Calculated properties

With r2SCAN, we obtain for a Zn(In) center (site 1 of 2) in TaPt12In3 in P4/mmm, tetragonal (1 in every 6 substituted) a substitutional energy of 0.4 eV.